{"formula": "NbTa₂C₃", "sg": "P3̄m1, no. 164", "case": "neutral nitrogen interstitial defect, 24-site supercell", "xc": "DFT-PBEsol", "density of states within about 0.4 eV of the Fermi level [states/eV per atom]": 0.311}